Calculated properties

[r2SCAN+rVV10 with HSE06 band edges] α-Ti₃SiC₂(0001) on a tetragonal SrHCl(001) substrate (remark: this method failed a lab check: a barrier's change between two metals on one substrate): Schottky barrier height for electrons = 0.76 eV, Schottky barrier height for holes = 4.28 eV
[r2SCAN with HSE06 band edges] NiAl on AlGaAs2(110) (remark: this method failed a lab check: a barrier's change between two contacts on one III–V crystal; this method failed a lab check: a barrier's change between two nitrides or other such compounds on Si or Ge): Schottky barrier height for electrons = 0.70 eV, Schottky barrier height for holes = 1.04 eV
[r2SCAN+rVV10] I-42d AgInTe2(110) on P63/mmc MoTe2(0001): ideal work of separation = 0.21 J/m2, d_min (film–substrate) = 3.59 angstrom, interface dipole Δ = 0.01 eV
[r²SCAN] Sn/amorphous SiO₂ (remark: a learned potential made the glass): eWF = 4.128 eV, vacuum work function of the separated metal slab = 4.244 eV, unrelaxed Wad = 0.037 J/m2
[r2SCAN+rVV10 with HSE06 band edges] pyrite-type RuSe₂(100) grown on orthorhombic BiInO₃(110): VBO (RuSe₂ − BiInO₃) = 0.88 eV
[r2SCAN+rVV10] monoclinic CaGa₄O₇(110) with a WC-type ZrTe(101̄0) overlayer (remark: this method failed a lab check: work of separation): ideal work of separation = 0.55 J/m2
[r²SCAN] crystalline W₃Lu/amorphous HfO₂, with 7 interfacial O atoms per nm² (remark: a learned potential made the glass; this method failed its lab check): eWF = 3.732 eV
[r2SCAN+rVV10] α-W(111) with a cubic CoSi₂(111) overlayer: ideal work of separation = 4.17 J/m2, d_min (film–substrate) = 2.33 angstrom, ΔΦ (CoSi₂ relative to W) = 0.88 eV
[r2SCAN+rVV10] Mo(110) on SrO(110) (rock salt structure) (remark: this method failed a lab check: a work of adhesion's change between two substrates): ideal work of separation = 1.78 J/m2, min(W_sep, 2γ_metal) = 1.78 J/m2, wetting angle = 118 deg
[r2SCAN+rVV10] MoTe₂/GeSe van der Waals heterostructure: interlayer binding energy per unit area = 20.21 meV/Å^2, separation between the two sheets = 3.524 angstrom, interface dipole Δ = -0.084 eV
[r²SCAN] Cr3Lu on amorphous HfO2 (remark: a learned potential made the glass): vacuum work function of the separated metal slab = 3.170 eV, unrelaxed Wad = 3.281 J/m2
[r2SCAN+rVV10 with HSE06 band edges] Im-3m Fe(100) on Fm-3m NaI(100) (remark: this method failed a lab check: a barrier's change between two metals on one substrate): Schottky barrier height for electrons = 1.27 eV, Schottky barrier height for holes = 3.20 eV
[a dielectric-dependent hybrid + spin-orbit coupling] BaZr₀.₂₅Ge₀.₇₅O₃/K₀.₅Na₀.₅Ta₀.₂₅Nb₀.₇₅O₃ interface grown on K₀.₅Na₀.₅Ta₀.₂₅Nb₀.₇₅O₃(001) (remark: this method failed a lab check: barrier for electrons): CBO (K₀.₅Na₀.₅Ta₀.₂₅Nb₀.₇₅O₃ − BaZr₀.₂₅Ge₀.₇₅O₃) = -0.990 eV
[r2SCAN+rVV10] In(101) coating on MoSi₂(101): ideal work of separation = 1.71 J/m2, min(W_sep, 2γ_metal) = 1.03 J/m2, wetting angle = 0 deg, separation between the metal and substrate slabs = 2.24 angstrom
[r2SCAN+rVV10] cubic Mg₂Ge(111) with a X₁-La₂SiO₅(100) overlayer: ideal work of separation = 1.13 J/m2, d_min (film–substrate) = 1.95 angstrom, interface dipole Δ = -1.62 eV
[r2SCAN with hybrid band edges] amorphous Pr0.9Sc0.1O1.5 on GaN (remark: a learned potential made the glass; this method failed a lab check: barrier for electrons; 4f levels left out): conduction-band offset ΔEc (barrier for electrons) = 1.45 eV